{"formula": "monoclinic HfO2", "sg": "P21/c", "case": "Si on Hf's site next to interstitial H, charge 0, spin 1/2, about C1 symmetry, nucleus: Hf with 7 O at 2.04 to 2.24 Å, 3.37 Å from the atom with the most spin", "xc": "DD-PBE0 on HSE06 geometries", "remark": "this charge is never the stable one; the isotropic part lacks core polarization", "isotropic ¹⁷⁷Hf hyperfine coupling a [MHz]": 11.7, "axial ¹⁷⁷Hf hyperfine coupling b (A∥ = a + 2b) [MHz]": 0.91}